Simulation summary

We ran LC-ωPBE-D3(BJ)/SMD//B3LYP-D4 on the Si–Ge bond-breaking reaction of the SiGe model cluster Si(GeH3)(OH)2-GeH3 with HF and HCl in water (3 further explicit waters, etchant at 1 mol/L, its parts already together, associative path) (remark: this method missed its lab check; the change with temperature is unreliable; ωB97M-V's barriers for Ge and SiGe are far above those from measured etch rates) and found that its log10 of the Eyring rate per bond in s⁻¹ (80 °C, 1 mol/L of preassociated etchant) is -3.2.
When an interstitial chlorine atom in 4H-SiC (4H polytype, charge +1, no free-carrier scattering, 1e20 defects/cm³) is calculated with HSE06 (partly with r2SCAN force constants) + T-matrix and Boltzmann transport (remark: the same calculation in r2SCAN missed its lab check on dopants that give free carriers; the defect's scattering is probably a little low), the mean phonon-defect scattering rate (2 THz) is 0.20 ns⁻¹, the mean phonon-defect scattering rate (3 THz) is 1.5 ns⁻¹, the mean phonon-defect scattering rate (4 THz) is 16 ns⁻¹, the mean phonon-defect scattering rate (6 THz) is 92 ns⁻¹, the mean phonon-defect scattering rate (8 THz) is 110 ns⁻¹ and the mean phonon-defect scattering rate (12 THz) is 92 ns⁻¹.
We ran r²SCAN on a Ga atom (bonded to 5 O; 3.49 Å from the defect) at an O vacancy holding one H (charge +1; as H on metal; the missing O was bonded to 2 In and 1 Ga; nearest metals Ga at 1.9 Å, In at 2.3 Å, In at 2.6 Å, In at 3.2 Å and In at 3.4 Å) in amorphous In-Ga-O with In:Ga = 2:1 (remark: not checked against measurements; a learned potential made the glass; without the cell's charged background, about 0.2 eV higher per unit of positive charge; with the core hole its sign may differ) and found that its initial-state Ga 1s binding-energy shift (relative to its element's mean in the defect-free film) is 0.01 eV and its initial-state Ga 1s binding-energy shift (relative to the same atom without the defect) is 0.07 eV.
We ran PBEsol on r2SCAN+rVV10 geometries on a shorted capacitor of wurtzite Al0.67Sc0.33N (0001) between Ru(0001) electrodes (8 cation planes thick, ordered alloy with zigzag chains of the rarer cation, hcp Ru strained to fit the film, abrupt single-domain model, with 1/3 N added for each outermost cation at its top interface, polarized toward the top interface) (remark: not checked against measurements) and found that its shift of the top interface's electron barrier from the stoichiometric interface's is 0.14 eV.
We ran PBEsol on rescaled r2SCAN geometries on an unsupported Ø 1.07 nm nanowire with [001] axial orientation, made of IrSi in Pnma (40 atoms per repeat, as Ir20Si20, 300 K, current along the wire) (remark: not checked against measurements) and found that its ballistic conductance is 3.43 G₀, its ballistic conductance per cross-sectional area is 0.296 ×10¹⁵ S/m², its ratio to the bulk's ballistic conductance per area is 0.897 and its ratio to the bulk's conductivity (at the same constant relaxation time) is 0.515.
We ran HSE06 + one-dimensional multiphonon theory on a native oxygen interstitial in B1 MgO (net spin 1 μB at charge +1 and 0 μB at charge 0) (remark: from an extrapolated curve; other routes probably dominate; such values missed their lab check badly, and real capture can be far faster) and found that its direct multiphonon capture cross-section at 300 K (hole capture at charge 0) is 4e-18 cm², its direct multiphonon capture cross-section at 150 K (hole capture at charge 0) is 4.7e-18 cm², its direct multiphonon capture cross-section at 450 K (hole capture at charge 0) is 4.3e-18 cm², its direct multiphonon capture coefficient at 300 K (hole capture at charge 0) is 3.1e-11 cm³/s and its activation energy of the capture cross-section near 300 K (hole capture at charge 0) is 0.00 eV.
We ran r2SCAN+rVV10 on the etch step CH3F(g) → CH3 (on 1 O) + F (on 3 Y) (CH3F breaking its C-F bond) on bare bixbyite Y2O3(111) (1.94 nm² cell) and found that its F-C distance at the transition state (a bond that the reaction breaks) is 2.06 Å and its lower bound on the transition state's imaginary frequency is 536 cm-1.
We ran binary-encounter-Bethe (BEB) theory on G0W0 levels//ωB97X-D3(BJ) on gaseous Si(tBu)Cl3 (name: (tert-butyl)trichlorosilane) (remark: this method missed its lab check) and found that its peak total electron-impact ionization cross section is 24.3 Å².
We ran HSE06 on r2SCAN+rVV10 geometries on the 16-formula-unit anatase TiO2 cell containing 1 substitutional Y_Ti and 1 interstitial Li_i (lowest arrangement found, stress-free, space group P1) (remark: not checked against measurements) and found that its calculated band gap is 3.6 eV.
We ran r2SCAN+rVV10//rev-vdW-DF2 on the reaction C2* → 2 C* on Al/Co-terminated CoAl(110) precovered with 14.3 Al per nm² (0.91 nm² cell) (remark: the same calculation in rev-vdW-DF2 missed its lab check on clean surfaces' barriers; the barrier may be too high, as the path starts above the reactants' lowest state; the surface itself rearranges; the slab's lower magnetic state isn't used) and found that its energy of the transition state less that on the clean surface, both relative to the gas is 0.46 eV.
We ran PBEsol ΔSCF on r2SCAN+rVV10 geometries on an O atom (bonded to H and Si, and to Hf of the surface; donating an H bond to O) of intact adsorbed SiMe3(OH) on a-HfO2 with OH coverage of 6.7 nm⁻² (coverage 0.84 per nm²) (remark: not checked against measurements; one small patch, and a learned potential made the glass) and found that its core-level O 1s binding-energy shift (relative to O bonded to H and Si in gaseous SiMe3(OH)) is -1.32 eV.
When substitutional beryllium on the nitrogen site in VN in P-6m2 is calculated with optB86b-vdW on r2SCAN geometries (remark: not checked against measurements; a structure wasn't relaxed in its final electronic state), the solution energy (against bulk Be and N2) is 6.56 eV.